Calculated properties

Y2PdGe (Amm2) was studied in vdW-DF, where its density of states within about 0.2 eV of the Fermi energy equals 0.474 states/eV per atom and its mean magnitude of the group velocity on the Fermi surface equals 3.529 10⁵ m/s.
trigonal ZnCd$_{5}$S$_{4}$Te$_{2}$ (P3m1, no. 156) was studied in PET-OMat-S (machine-learned potential), where its E$_{f}$ equals -0.54 eV/atom.
Within DD-r2SCANH, trigonal IrPbRbH$_{6}$ (P3m1, no. 156) (fixed KPbIrH$_{6}$ cell) is found to have a theoretical min. direct gap of 3.856 eV.
Within DFT (r2SCAN), hexagonal Li$_{2}$Sr (P6/mmm, no. 191) is found to have a volume per atom of 34.4 Å^3/atom.